According to r2SCAN, Ba3BiSnO4 [P4/nmm, no. 129] has a largest local moment of 0.23 μ_B, a μ_0M_s of 0.02 T, a magnitude of the spin polarisation P at the Fermi energy of 37 % and an energy change from FM to the most stable non-FM ordering of 14 meV per magnetic atom.